First-principles data

PBEsol on HSE06 geometries gives Ag substituting for Si in 3C-SiC (F4̄3m, cubic) (3C polytype, charge -1, spin 1, about C3v symmetry, nucleus: Si with 4 C at 1.84 to 1.90 Å, 1.84 Å from the atom with the most spin, mean of 6 alike) a N↑ − N↓ in the atom's Voronoi cell of 0.018 electrons. PBEsol on HSE06 geometries predicts that the complex formed by a Hf monovacancy and W substituting for Hf in HfZrO₄ (Pc, monoclinic) (polar orthorhombic phase, Hf and Zr in alternate (001) planes, charge -3, spin 1/2, about C1 symmetry, nucleus: Zr with 7 O at 2.03 to 2.26 Å, 3.42 Å from the atom with the most spin) has a N↑ − N↓ in the atom's Voronoi cell of 0.015 electrons. DD-PBE0 on HSE06 geometries gives Sc substituting for Y in cubic Y₂O₃ (charge +1, spin 1/2, on the Y site with 6 O at a mean 2.28 Å, about C1 symmetry, nucleus: Sc with 6 O at 2.07 to 2.29 Å, part of the defect, 2.29 Å from the atom with the most spin) a N↑ − N↓ in the atom's Voronoi cell of -0.011 electrons. r²SCAN on HSE06 geometries predicts that Re substituting for Si in beta-Si₃N₄ (P6₃/m, hexagonal) (charge 0, spin 1/2, about Cs symmetry, nucleus: Re with 5 N at 1.89 to 2.58 Å, part of the defect and with the most spin) has a N↑ − N↓ in the atom's Voronoi cell of 0.691 electrons. DD-PBE0 on HSE06 geometries predicts that the complex formed by Ta substituting for Hf and C substituting for O in monoclinic HfO₂ (charge 0, spin 1/2, on the O site with 4 Hf at a mean 2.20 Å, about C1 symmetry, nucleus: Hf with 6 O at 2.03 to 2.25 Å and 1 C at 2.34 Å, 2.34 Å from the atom with the most spin) (remark: this charge is never the stable one) has a N↑ − N↓ in the atom's Voronoi cell of 0.073 electrons. DD-PBE0 on HSE06 geometries predicts that Hg at a substitutional site in cubic diamond (C) (charge 0, spin 1, about C2v symmetry, nucleus: Hg with 4 C at 1.91 to 1.96 Å, part of the defect, 1.96 Å from the atom with the most spin) has a N↑ − N↓ in the atom's Voronoi cell of 0.288 electrons. DD-PBE0 on HSE06 geometries gives the complex formed by Li in an interstitial position and Ge substituting for Si in quartz (SiO₂) (P3₂21, trigonal) (charge 0, spin 1/2, about C1 symmetry, nucleus: Si with 4 O at 1.61 to 1.63 Å, 3.3 Å from the atom with the most spin) (remark: this charge is never the stable one) a N↑ − N↓ in the atom's Voronoi cell of 0.002 electrons. DD-PBE0 on HSE06 geometries predicts that Pd substituting for Ga in GaAs (charge -1, spin 1, about C3v symmetry, nucleus: Ga with 4 As at 2.45 to 2.47 Å, 3.95 Å from the atom with the most spin, mean of 6 alike) (remark: the ground state is unsure; sensitive to the k-mesh) has a N↑ − N↓ in the atom's Voronoi cell of 0.025 electrons. PBEsol on HSE06 geometries predicts that Hg substituting for Ga in GaP (charge 0, spin 1/2, about Cs symmetry, nucleus: P with 4 Ga at 2.35 to 2.37 Å, 3.76 Å from the atom with the most spin) (remark: probably depends on the cell's size; sensitive to the k-mesh) has a N↑ − N↓ in the atom's Voronoi cell of 0.022 electrons. DFT-HSE06 gives Ni substituting for Zr in monoclinic ZrO₂ (charge +1, spin 1/2, about C1 symmetry, nucleus: Zr with 7 O at 2.04 to 2.26 Å, 4.23 Å from the atom with the most spin) (remark: a lower, rearranged state exists) a N↑ − N↓ in the atom's Voronoi cell of 0.000 electrons. DD-PBE0 on HSE06 geometries gives Au on Si's site next to interstitial vanadium (V, which isn't a vacancy) in diamond cubic Si (Fd-3m) (charge +1, spin 1/2, about C2v symmetry, nucleus: Si with 4 Si at 2.36 to 2.37 Å, 4.73 Å from the atom with the most spin, mean of 2 alike) (remark: the ground state is unsure; may be spin-contaminated) a N↑ − N↓ in the atom's Voronoi cell of -0.036 electrons. DD-PBE0 on HSE06 geometries gives the complex formed by a N interstitial and Y substituting for Al in AlN (charge 0, spin 1/2, about Cs symmetry, nucleus: Y with 6 N at 2.16 to 2.86 Å, part of the defect, 2.28 Å from the atom with the most spin) a N↑ − N↓ in the atom's Voronoi cell of 0.046 electrons. DD-PBE0 on HSE06 geometries predicts that Bi substituting for Sn in rutile SnO₂ (charge 0, spin 1/2, about D2h symmetry, nucleus: Sn with 6 O at 2.05 to 2.08 Å, 3.25 Å from the atom with the most spin, mean of 2 alike) has a N↑ − N↓ in the atom's Voronoi cell of 0.002 electrons. DD-PBE0 on HSE06 geometries gives Si on Al's site next to Si on Al's site in theta-Al2O3 (C2/m) (charge -1, spin 1/2, on the Al site with 4 O at a mean 1.77 Å and the Al site with 6 O at a mean 1.93 Å, about Cs symmetry, nucleus: Si with 3 O at 1.67 to 1.70 Å and 1 Si at 2.23 Å, part of the defect and with the most spin) (remark: this charge is never the stable one) a N↑ − N↓ in the atom's Voronoi cell of 0.230 electrons. r²SCAN on HSE06 geometries gives the complex formed by N substituting for O and F substituting for O in anatase TiO₂ (I4₁/amd, tetragonal) (charge +1, spin 1/2, about Cs symmetry, nucleus: F with 3 Ti at 2.05 to 2.26 Å, part of the defect, 2.54 Å from the atom with the most spin) (remark: this charge is never the stable one) a N↑ − N↓ in the atom's Voronoi cell of 0.002 electrons.